DFT results

## RuV4S8 [P63/mmc]
r2SCAN results
ruthenium 4d density of states at the Fermi energy per eV per ruthenium atom: 0.53
vanadium 3d density of states at the Fermi energy per eV per vanadium atom: 0.42
sulfur 3p density of states at the Fermi energy per eV per sulfur atom: 0.094

## Ni1 Si1 Ti4 [P4/mcc]
r2SCAN results
titanium 3d density of states at the Fermi energy per eV per titanium atom: 0.96
nickel 3d density of states at the Fermi energy per eV per nickel atom: 0.30
silicon 3p density of states at the Fermi energy per eV per silicon atom: 0.11

## Ta5Nb5Si6 [Cm]
r2SCAN results
tantalum 5d density of states at the Fermi energy per eV per tantalum atom: 0.52
niobium 4d density of states at the Fermi energy per eV per niobium atom: 0.65
silicon 3p density of states at the Fermi energy per eV per silicon atom: 0.12

## I8 Li2 Pa1 [C2/m]
r2SCAN+rVV10 results
protactinium 6d density of states at the Fermi energy per eV per protactinium atom: 0.001
protactinium 5f density of states at the Fermi energy per eV per protactinium atom: 0.94
iodine 5p density of states at the Fermi energy per eV per iodine atom: 0.077

## Mo4Fe2C [Fd-3m]
r2SCAN results
molybdenum 4d density of states at the Fermi energy per eV per molybdenum atom: 0.74
iron 3d density of states at the Fermi energy per eV per iron atom: 0.61
carbon 2p density of states at the Fermi energy per eV per carbon atom: 0.10

## Zr6PdAs2 [P-62m]
r2SCAN results
zirconium 4d density of states at the Fermi energy per eV per zirconium atom: 0.91
palladium 4d density of states at the Fermi energy per eV per palladium atom: 0.18
arsenic 4s density of states at the Fermi energy per eV per arsenic atom: 0.010
arsenic 4p density of states at the Fermi energy per eV per arsenic atom: 0.090

## Al1 Mo1 V3 [P-1]
r2SCAN results
vanadium 3d density of states at the Fermi energy per eV per vanadium atom: 0.94
molybdenum 4d density of states at the Fermi energy per eV per molybdenum atom: 0.40
aluminum 3p density of states at the Fermi energy per eV per aluminum atom: 0.23

## Ge1 Ni2 P1 Sr1 [I4mm]
r2SCAN results
strontium 4d density of states at the Fermi energy per eV per strontium atom: 0.41
nickel 3d density of states at the Fermi energy per eV per nickel atom: 0.71
germanium 4s density of states at the Fermi energy per eV per germanium atom: 0.042
germanium 4p density of states at the Fermi energy per eV per germanium atom: 0.41
phosphorus 3p density of states at the Fermi energy per eV per phosphorus atom: 0.40